DFT results

With DFT (r2SCAN), we obtain for Y-doped layered hexagonal AlN (50% of cation sites, layers held flat) (fully relaxed Al24Y24N48 supercell, one special quasi-random structure) (remark: not checked against measurements) a unit-cell dimension a of 3.646 Å and a unit-cell dimension along the c axis of 4.711 Å.

Calculations on a rutile cell of 8 TiO2 formula units with 2 Ti replaced with Lu and 1 O atom removed (lowest-energy configuration found, relaxed at zero stress, space group Imm2, ideal rutile axes a ≤ b, single domain, clamped, 0 K) with DFT (LDA) (remark: the same calculation in r2SCAN+rVV10 missed its lab check; undoped rutile TiO2 comes out much too soft) yield a large-signal ε_r (E ∥ c, ±1 MV/cm) of 36.1, a ΔP_c at 1 MV/cm of 3.11 μC cm⁻² and a volumetric capacitive energy density at 1 MV cm⁻¹ along c of 1.55 J/cm³.

Calculations on SiCl3F* → SiCl2F* + Cl* on Ni/Si-terminated NiSi(111) with harmonic transition-state theory on rev-vdW-DF2 (remark: this method missed its lab check on barriers) yield a base-10 logarithm of the forward reaction rate constant in s⁻¹ at 200 °C of 6.4, a base-10 logarithm of the forward reaction rate constant in s⁻¹ at 300 °C of 7.4, a base-10 logarithm of the forward reaction rate constant in s⁻¹ at 400 °C of 8.2, a log10 of the reverse rate coefficient in s⁻¹ per surface site at 300 °C, for unit coverages of the reacting species of -4.9 and a log₁₀ of the surface reaction probability per collision from the gas phase at 300 °C of -5.6.

With PBEsol ΔSCF on r²SCAN+rVV10 geometries, we obtain for an N atom (in C12H31N4W; bonded to C and W; N-C 1.43 Å, N-W 1.76 Å) of reacted W(NtBu)2(NMe2)2 (turned into C12H31N4W (with H from the slab, on O)) on silanol-terminated α-quartz SiO2(0001) slab (geminal SiOH: 9.7 nm⁻²) (θ = 0.70 nm⁻²) (remark: not checked against measurements; other products may be lower) a core-level N 1s binding-energy shift (relative to N bonded to C and W in gaseous W(NtBu)2(NMe2)2) of -0.05 eV.

Calculations on (cyclopentadienyl)tris(dimethylamido)hafnium adsorbed on a full inhibitor layer of hexafluoroacetylacetone (enol) (bound by Hhfac + NH2* → C5HO2F6* + NH3; 1.7 per nm²), less one molecule per cell, on amorphous Si3N4 film surface with NH2 and NH site densities of 4.3 and 4.3 nm⁻², respectively (surface cell area 1.16 nm²) with transition-state theory on optB88-vdW//r²SCAN+rVV10 (remark: not checked against measurements; one patch of a glass that a learned potential made; the slab has a lower form; with estimated vibrations) yield an Arrhenius E_a for molecular desorption at 250 °C of 1.29 eV, a decadic logarithm of the molecular desorption rate constant in s⁻¹ at 150 °C of 3.8, a decadic logarithm of the molecular desorption rate constant in s⁻¹ at 250 °C of 6.7 and a decadic logarithm of the molecular desorption rate constant in s⁻¹ at 350 °C of 8.7.

With r²SCAN+rVV10, we obtain for the removal of one surface atom as SiO(g) on 4H-SiC(0001), with one H on each top Si atom, after adsorbing 24.4 O per nm² (0.98 nm² supercell) (remark: not checked against measurements; a rebuilt layer, which a real surface needn't reach; an upper bound; on the hexagonally stacked one of this polytype's two terraces) a removal energy at the easiest site found, with any ligands taken from the surface of 9.04 eV.

Calculations on random substitution of niobium by silicon in Nb1 Si2 [#180] (5.8 defects per 100 lattice sites, i.e. 17% of the Nb sublattice) with r²SCAN on PBEsol geometries (remark: many defects may have changed form on relaxing) yield an approximate percentage of the projected density of states at E_F on Nb atoms of 73 % and an approximate percentage of the projected density of states at E_F on Si atoms of 27 %.

Calculations on N on O's site next to interstitial H in bixbyite In2O3 [Ia-3] (in its lowest form at each charge) with DD-r²SCAN (remark: the pair may not be bound; not checked against measurements) yield a (3+/0) transition level above the valence band of 1.45 eV, a ∂(ε(+3/0) − E_VBM)/∂P of -19 meV/GPa and a pressure derivative of the (+3/0) level depth below the conduction-band minimum of 55 meV/GPa.